DFT results

At the PBEsol level, a (010)-cut slab of NbZr3Hf (thickness: approx. 14 Å, indexing: ordered cell, substitution: Ti for outermost Zr) shows a computed energy gap of 0.0 eV. According to SOGGA, a Ge atom occupying an As lattice site in ordered ScAs0.25Sb0.75 (Cmmm) (site fraction 1/4) has a D(E) averaged from about 0.4 eV below to about 0.4 eV above E_F of 0.240 states/eV per atom. At the r²SCAN level, ZnAg2F5 (001) (Cmcm) (film thickness 10.6 Å) shows a WF of 7.1 eV. According to HSE06, CoZrHfSi2 (100) (I-4m2) (film thickness 5.7 Å) has a net magnetization of 0.2 μB per atom. At the HSE06 level, Sc3P (Pnma) (remark: doubtful: it includes the strain energy of another functional's geometry) shows a formation energy from the elements of -0.9 eV per atom. According to TASK, the (11-20) surface of KNaGe2As2 (P3m1) (5.7 Å film) has an ionisation energy of 3.2 eV. At the WC level, a S atom occupying an O lattice site in TlKO2 (R-3m) (site fraction 1/26) (remark: doubtful: it includes the strain energy of another functional's geometry) shows a substitutional energy of 1.8 eV. According to r²SCAN, Sn2PbCaS4 (Imma) has a formation energy from the elements of -1.0 eV per atom.